First-principles data

r²SCAN+U, an upper bound gives Cs2Ni(NO3)4 [P-1] a ferroelectric double-well depth of 0.0 meV atom⁻¹ and a polarisation switching energy barrier E_b of 0.0 meV atom⁻¹. r2SCAN meta-GGA predicts that YZrP [Pnma, No. 62] has a mean atomic volume of 21 A^3/atom. r2SCAN meta-GGA gives Na3Sb(AsF6)2F6 [P312, No. 149] a crystallographic density D_x of 3.44 g/cm³, a decomposition energy (negative if stable) of 3 meV atom⁻¹ and an E_coh per atom of 3.77 eV per atom. isotropic Eliashberg theory in r²SCAN gives CaPdH2 [P4/mmm, No. 123] a superconducting transition temperature from isotropic Eliashberg theory of 0.6 K.